AgCoInPd (No. 47) by HISS => net moment 0.48 μB/atom
CoIr3W2 (No. 166) by DFT-LDA (remark: not the ground state) => net moment 0.17 μB/atom
GdCuOSe (P4/nmm), +0.75% uniaxial strain along [100] by PBEsol+SOC => net moment 1.74 μB/atom
Mn2RuC6N6 (P-31m) by N12 (remark: not the ground state) => net moment 0.67 μB/atom
CuNi3Pt2 (No. 12) by HSE06 hybrid DFT => net moment 0.59 μB/atom
TaCo2Ni (P4/mmm) by HSE06 hybrid DFT => net moment 0.23 μB/atom
Mo3S4Se2 (No. 8), cell parameters taken from Hf3S4Se2 by r2SCAN meta-GGA => net moment 0.24 μB/atom
S4Se2TiV2 (No. 164), cell parameters taken from TiSn2S4Se2 by HISS => net moment 0.29 μB/atom